Crystal & Space group & Case & Functional & Remark & Result \\
\hline
NiBi$_2$F$_8$ & - & substitutional Pb impurity at the Bi site in a sheet, 1 in 6 & DFT-PBEsol & not the ground state; doubtful & calculated largest gap near E$_F$ 1.720 eV \\
trigonal MgCdZn$_2$Se$_4$ & P3m1, trigonal & substitutional Bi impurity at the Zn site (site 1 of 2), 1 in 8 & r²SCAN+D4 & doubtful: the moment doesn't fit the electron count, so bands are partly filled on this k-mesh & total spin moment m$_s$ of the cell 0.889 μB; largest single-site spin moment (m$_{max}$) 0.296 μB \\
orthorhombic SrYCuSeTe$_2$ & Cmcm, orthorhombic & - & DFT-PBEsol & - & strong-absorption edge at α = 10 × 10⁴ cm⁻¹ 2.137 eV; spectral reflectance at 589 nm 35.71 %; real part of the complex refractive index at 589 nm 3.917; extinction coefficient at 589 nm 0.442; real part of the complex refractive index at 193 nm 1.700; extinction coefficient at 193 nm 2.292 \\
Y2RhPd & Fm-3m & (110) surface, 9.7 Å film & DFT-PBEsol & - & work function Φ 3.45 eV \\
tetragonal Hf$_3$Ge$_2$ & P4/mbm, tetragonal & substitutional Ti impurity at the Ge site, 1 in 12 & optB86b-vdW & doubtful: it includes the strain energy of another functional's geometry & substitutional energy 2.48 eV \\
NpAl4 & Imma & In substituting for Al (11-fold site), 6.25% In & DFT-r2SCAN & not the ground state & density of electronic states g(E) within roughly 0.4 eV on either side of the Fermi level 0.518 states/eV per atom; spin polarization near the Fermi level 24.93 %; total spin moment m$_s$ of the cell 16.13 μB; largest single-site spin moment (m$_{max}$) 3.728 μB \\
trigonal BaMg$_2$P$_2$O$_8$ & P$\bar{3}$, trigonal & - & r²SCAN+D3(BJ)-ATM & - & effective mass of electrons 0.52 m_0 \\
TiFeIrIn & F-43m & - & DFT-PBEsol & - & lattice parameter a 6.145 Å \\
Rh4CuNiAl6 & C2/m & - & PET-OMat-S (machine-learned potential) & - & polycrystalline transverse sound velocity 3.038 km/s; Debye characteristic temperature from elastic data 427.6 K \\
ZrSnSe$_4$ & - & atomically thin sheet & DFT-HSE06 & - & CBM depth below vacuum 6.00 eV \\
trigonal Ta$_5$Mo(10$\bar{1}$0) surface & P$\bar{3}$m1, trigonal & 4.0 Å film & DFT (LDA) & doubtful: it includes the strain energy of another functional's geometry & surface energy γ 3.38 J m-2 \\
tetragonal MgPt$_8$(110) surface & I4/mmm, tetragonal & 17.6 Å film & HISS & doubtful: it includes the strain energy of another functional's geometry & surface energy γ 2.05 J m-2 \\